DFT results

Crystal & Space group & Functional & Result \\
\hline
Ca$_3$GeSe$_4$ & Pmm2, #25 & r2SCAN+rVV10 & hole mass (along c) 0.29 m_e; hole mass (along a) 0.50 m_e \\
C$_5$H$_3$ClCuN$_2$O$_2$ & Pc, #7 & r2SCAN+rVV10 & hole mass (at 20° from c) 12 m_e \\
CsFeH3CP2O10 & P21/c & r2SCAN+U+rVV10 & hole mass (along c) 2.2 m_e; hole mass (along b) 33 m_e \\
Ag$_3$AsSe$_3$ & C2/c, #15 & r²SCAN & hole mass (along b) 0.63 m_e; hole mass (at 8° from the normal to the bc plane) 1.1 m_e; hole mass (at 8° from c) 3.4 m_e \\
C$_{14}$H$_{20}$O$_2$ & P2$_1$/c, #14 & r2SCAN+rVV10 & hole mass (along a) 0.94 m_e \\
Na$_2$AgTcF$_8$ & Cmmm, #65 & r²SCAN & hole mass (along b) 24 m_e; hole mass (along a) 26 m_e \\
Rb$_3$Ce$_2$PuS$_6$ & C2/m, #12 & r2SCAN+rVV10 & hole mass (along b) 34 m_e \\
Cd$_2$Pd$_3$O$_8$ & R-3m, #166 & r²SCAN & hole mass (in the ab plane) 2.9 m_e; hole mass (along c) 3.0 m_e \\
PbCu$_3$TeO$_7$ & Pnma, #62 & r²SCAN & hole mass (along b) 2.4 m_e; hole mass (along a) 23 m_e; hole mass (along c) 28 m_e \\
La2ZnO4 & Pnma & r²SCAN & hole mass (along a) 1.5 m_e; hole mass (along c) 3.6 m_e; hole mass (along b) 7.2 m_e \\
C16H12FeN8 & C2/c & r2SCAN+rVV10 & hole mass (at 15° from the normal to the bc plane) 0.66 m_e; hole mass (along b) 18 m_e \\
C$_9$H$_{16}$Cl$_2$NO$_8$Pr & P-1, #2 & r2SCAN+rVV10 & hole mass (along a) 3.4 m_e; hole mass (at 9° from the normal to the ac plane) 17 m_e; hole mass (at 17° from c) 48 m_e \\
RhGeTe & Pbca & r²SCAN & hole mass (along a) 0.39 m_e; hole mass (along b) 0.47 m_e; hole mass (along c) 0.82 m_e \\
C$_4$H$_{14}$Br$_4$N$_2$Sn & P2$_1$/c, #14 & r2SCAN+rVV10 & hole mass (at 2° from c) 4.9 m_e; hole mass (along b) 9.0 m_e \\
Pu$_2$Cl$_8$F & P-1, #2 & r2SCAN+rVV10 & hole mass (at 22° from the normal to the ab plane) 6.5 m_e; hole mass (at 6° from [1−10]) 10 m_e; hole mass (at 8° from [111]) 19 m_e \\
Ge$_2$SeS$_3$ & Cm, #8 & r2SCAN+rVV10 & hole mass (at 19° from c) 1.5 m_e; hole mass (along b) 2.0 m_e; hole mass (at 19° from the normal to the bc plane) 3.7 m_e \\